At the r2SCAN on HSE06 geometries level, the arsenic-nitrogen pair (As_Si–N_i) in diamond cubic Si (charge +1, spin 1/2, about C1 symmetry, nucleus: As with 4 Si at 2.40 to 2.42 Å, part of the defect, 4.57 Å from the atom with the most spin) (remark: this charge is never the stable one; rough, as it's sensitive to the k-mesh; the isotropic part lacks core polarization; in a test radical the isotropic part was over 25% off the all-electron value) shows a ⁷⁵As isotropic hfcc of 1.41 MHz and a ⁷⁵As anisotropic hyperfine constant b (A∥ = a + 2b) of 2.09 MHz.

According to hybrid DFT (HSE06), interstitial C in zinc-blende GaAs in F-43m (charge 0, spin 1, about Cs symmetry, nucleus: As with 4 Ga at 2.42 to 2.46 Å, 4.92 Å from the atom with the most spin, mean of 2 alike) (remark: the isotropic part lacks core polarization; in a test radical the isotropic part was over 25% off the all-electron value) has a ⁷⁵As isotropic hfcc of 32.4 MHz and a ⁷⁵As anisotropic hyperfine constant b (A∥ = a + 2b) of 5.19 MHz.

At the r2SCAN on HSE06 geometries level, an arsenic atom occupying an oxygen lattice site (AsO) in monoclinic ZrO2 (charge 0, spin 1/2, on the O site with 3 Zr at a mean 2.09 Å, about C1 symmetry, nucleus: As with 4 Zr at 2.49 to 2.83 Å and 3 O at 2.60 to 2.81 Å, part of the defect and with the most spin) (remark: this charge is never the stable one; the isotropic part lacks core polarization; in a test radical the isotropic part was over 25% off the all-electron value) shows a ⁷⁵As isotropic hfcc of 18.6 MHz and a ⁷⁵As anisotropic hyperfine constant b (A∥ = a + 2b) of 221 MHz.

At the DD-PBE0 on HSE06 geometries level, the arsenic-phosphorus pair (AsSi–PSi) in α-quartz SiO2 (charge +1, spin 1/2, about C1 symmetry, nucleus: As with 4 O at 1.72 to 2.01 Å, part of the defect and with the most spin) (remark: this charge is never the stable one; the isotropic part lacks core polarization) shows a ⁷⁵As isotropic hfcc of 4660 MHz and a ⁷⁵As anisotropic hyperfine constant b (A∥ = a + 2b) of 105 MHz.

At the hybrid DFT (HSE06) level, the arsenic-nitrogen pair (As_Si–N_i) in 4H-SiC (4H polytype, charge +1, spin 1/2, on the quasi-cubic site of Si, about C1 symmetry, nucleus: As with 4 C at 1.84 to 1.92 Å, part of the defect, 1.84 Å from the atom with the most spin) (remark: the isotropic part lacks core polarization; in a test radical the isotropic part was over 25% off the all-electron value) shows a ⁷⁵As isotropic hfcc of -78.8 MHz and a ⁷⁵As anisotropic hyperfine constant b (A∥ = a + 2b) of -5.79 MHz.

At the r2SCAN on HSE06 geometries level, As on O's site in monoclinic HfO2 in P21/c (charge 0, spin 1/2, on the O site with 3 Hf at a mean 2.08 Å, about C1 symmetry, nucleus: As with 4 Hf at 2.46 to 2.79 Å and 3 O at 2.59 to 2.79 Å, part of the defect and with the most spin) (remark: this charge is never the stable one; the isotropic part lacks core polarization; in a test radical the isotropic part was over 25% off the all-electron value) shows a ⁷⁵As isotropic hfcc of 34.0 MHz and a ⁷⁵As anisotropic hyperfine constant b (A∥ = a + 2b) of 227 MHz.

According to DD-PBE0 on HSE06 geometries, an arsenic-vacancy complex (AsC–VC) in diamond (C) (charge 0, spin 1/2, about C2h symmetry, nucleus: As with 6 C at 1.99 to 2.02 Å, part of the defect, 2.01 Å from the atom with the most spin) (remark: the isotropic part lacks core polarization) has a ⁷⁵As isotropic hfcc of -187 MHz and a ⁷⁵As anisotropic hyperfine constant b (A∥ = a + 2b) of 9.43 MHz.

According to hybrid DFT (HSE06), the arsenic-vacancy pair (AsN–VGa) in wurtzite GaN in P63mc, hexagonal (charge -2, spin 1/2, about Cs symmetry, nucleus: As with 3 Ga at 2.36 to 2.37 Å, part of the defect and with the most spin) (remark: the isotropic part lacks core polarization; in a test radical the isotropic part was over 25% off the all-electron value) has a ⁷⁵As isotropic hfcc of 1984 MHz and a ⁷⁵As anisotropic hyperfine constant b (A∥ = a + 2b) of 107 MHz.

At the DD-PBE0 on HSE06 geometries level, As on Si's site in beta-Si3N4 in P63/m (charge 0, spin 1/2, about Cs symmetry, nucleus: As with 4 N at 1.84 to 1.93 Å, part of the defect and with the most spin) (remark: this charge is never the stable one; the isotropic part lacks core polarization) shows a ⁷⁵As isotropic hfcc of 5076 MHz and a ⁷⁵As anisotropic hyperfine constant b (A∥ = a + 2b) of 53.7 MHz.

According to DD-PBE0 on HSE06 geometries, an arsenic atom occupying an aluminum lattice site (AsAl) in α-Al2O3 in R-3c, rhombohedral (charge -1, spin 1/2, about C3 symmetry, nucleus: As with 3 O at 1.98 Å, part of the defect and with the most spin) (remark: the isotropic part lacks core polarization) has a ⁷⁵As isotropic hfcc of -371 MHz and a ⁷⁵As anisotropic hyperfine constant b (A∥ = a + 2b) of 338 MHz.